formula; symmetry; functional; modulus of rigidity (G) [GPa]; Young's modulus of elasticity [GPa]
Na12Cd7In; Cm, no. 8; r2SCAN+rVV10; 8; 21
Nb8Mn; I4/mmm; r2SCAN; 37; 103